Computed values

Formula  Space group  System  Method  Remark  Result
first transition state in the aqueous cleavage of the Si-O bond of SiF3-OPO(OH)2 (a cluster model of phosphosilicate glass) by H3PO4  -  3 further explicit waters, etchant at 1 mol/L, associative path; at this point: Si-O forms  B3LYP-D4/C-PCM  -  Si-O distance (bond to the leaving group) 1.611 Å; magnitude of the imaginary frequency 139 cm-1; Si-O distance (forming bond) 2.323 Å; angle between the forming bond and the bond to the leaving group 85 degrees
wurtzite GaN  -  complex of a substitutional lithium impurity at the gallium site and a substitutional arsenic impurity at the nitrogen site, charge 0, atom: Ga with 3 N at 1.93 to 1.94 Å and 1 As at 2.34 Å, 2.3 Å from the defect  r2SCAN ΔSCF  such values missed their lab check, which had only other elements; HSE06 may give another structure  core-level Ga 2p binding-energy shift (relative to the perfect crystal) -0.09 eV; initial-state part of the Ga 2p shift (relative to the perfect crystal) 0.23 eV; final-state (screening) part of the Ga 2p shift (relative to the perfect crystal) -0.32 eV
amorphous oxide of In and Zn in the atomic ratio 1:3  -  O atom (bonded to 4 Zn; 3.31 Å from the defect) at interstitial H (charge -1; as H on metal; nearest metals Zn at 1.6 Å, Zn at 1.7 Å, Zn at 2.7 Å, In at 2.9 Å and Zn at 3.2 Å)  LAK on r2SCAN geometries  such values missed their lab check; a learned potential made the glass; usually not the lowest form at this charge; includes a lasting rearrangement of the glass  quadrupole coupling C_Q of ¹⁷O -1.51 MHz
polar o-phase (Pca21) Hf0.5Zr0.5O2 (100) film with 6 layers of metal ions and vacuum on both sides  -  polar axis c, Hf and Zr in alternate planes, 1×2 cell, bare, doped with 1 N for O and 1 F for O per 51 Å² cell, dopants in the outermost cation layer at the face with the lower vacuum level before doping  PBEsol on r2SCAN+rVV10 geometries  not checked against measurements; the doped film is only metastable  solution energy (taking up HF and NH3 and giving off H2O) 0.985 eV per N; change on doping in the vacuum-level step (face with the higher vacuum level before doping minus face with the lower vacuum level before doping) 0.36 eV
β-Si3N4  -  complex of a substitutional oxygen impurity at the nitrogen site and a substitutional boron impurity at the silicon site, 3-fold Si-coordinated N site, mean distance 1.74 Å, total magnetic moment 1 μB for q = -1 and 0 μB for q = -2, metastable configuration for q = -2  HISS  one charge is never the lowest (negative U); the pair isn't bound at some charges; such values missed their lab check  relaxation energy (charge -1, from the geometry of charge -2) 1.88 eV; Huang Rhys factor (charge -1, from the geometry of charge -2) 31; effective phonon energy (charge -1, along the -1/-2 configuration coordinate) 57 meV; relaxation energy (charge -2, from the geometry of charge -1) 1.43 eV; Huang Rhys factor (charge -2, from the geometry of charge -1) 20; effective phonon energy (charge -2, along the -1/-2 configuration coordinate) 65 meV
ZrSSe (S-Zr-Se from the bottom) on HfSe2 bilayer midway between AbC AcB and AbC BaC stacking  -  bottom-up stacking notation, uppercase anions, strained into a commensurate 1×1 cell  r2SCAN+rVV10  not checked against measurements  energy relative to AbC AcB stacking 11.06 meV per unit cell; interlayer spacing between the facing atomic planes 3.216 Å; electrostatic potential step (vacuum above minus below) -88.6 mV
bulk SnF4  I4/mmm  etch reaction SnF4(s) + 3 C2H6(g) → SnF(C2H5)3(g) + 3 HF(g)  HSE06-D3(BJ)//r2SCAN+rVV10  only r2SCAN+rVV10 has a lab check's verdict  overall reaction energy per atom removed 3.54 eV
rutile TiO2 with 1 Ga for Ti and 1 V for Ti in 16 formula units  -  lowest arrangement found, stress-free, space group Cm, the ideal rutile cell's axes a ≤ b  r2SCAN+rVV10  this method missed its lab check; the cell is polar, so this may be a frozen ferroelectric's response; undoped rutile TiO2 comes out much too soft  soft-mode frequency along a 79 cm-1; soft-mode frequency along b 79 cm-1; soft-mode frequency along c 77 cm-1; soft-mode share of the ionic permittivity along a 0.45; soft-mode share of the ionic permittivity along b 0.45; soft-mode share of the ionic permittivity along c 0.31
antipolar orthorhombic Pbca Hf0.5Zr0.5O2 with 1.56% uncompensated O vacancies on the O sites  -  in-plane lattice fixed to the polar phase's (111) plane at -2% biaxial strain, most stable orientation of this phase, one Hf16Zr16O63 special quasirandom structure  r2SCAN+rVV10  -  effective coordination number of Hf 6.8; mean bond length of Hf 2.122 Å; effective coordination number of Zr 6.6; mean bond length of Zr 2.130 Å; effective coordination number of O 3.4; mean bond length of O 2.124 Å
reaction Si3H8* + Cl* → SiH3SiH2SiH2* + HCl* on Co/Si-terminated CoSi(100) precovered with 8.5 Cl per nm²  -  simulation cell of 1.17 nm² in the surface plane  harmonic transition-state theory on optB88-vdW//rev-vdW-DF2  the same calculation in rev-vdW-DF2 missed its lab check on clean surfaces' barriers; the surface itself rearranges; the layer rearranges into a higher form than its reference, and a lower one may exist; the barrier may be too high, as the path starts above the reactants' lowest state  log10 of the backward rate constant in s⁻¹ (300 °C, per site at unit coverages) -4.3
acidic hydrolytic scission of Si-H in the SiGe cluster model Si(GeH3)3-H by H3O⁺ in water  -  extra explicit H2O: 3, etchant: 1 mol/L, pathway: direct, no adduct  ωB97M-V/SMD//B3LYP-D4  this method missed its lab check; the change with temperature is unreliable; probably too high, as the hydronium must stay beside the bond  Gibbs energy barrier at 80 °C (largest rise from the reactants or any minimum reached first) 151.4 kJ/mol; log10 of the Eyring rate per bond in s⁻¹ (80 °C, 1 mol/L of etchant) -9.5; Gibbs energy barrier at 160 °C (largest rise from the reactants or any minimum reached first) 166.2 kJ/mol; log10 of the Eyring rate per bond in s⁻¹ (160 °C, 1 mol/L of etchant) -7.1
bare CoO(100) surface  -  reaction Co* + H(Me2amd)(g) → Co(Me2amd)* + H* (on O) (Me2amd = N,N'-dimethylacetamidinate) at a top Co atom (originally bonded to 5 O), lateral cell area of 1.42 nm²  HSE06-D3(BJ)//r2SCAN+rVV10  not checked against measurements; a state may be metastable  reaction energy of the ligand's uptake -1.26 eV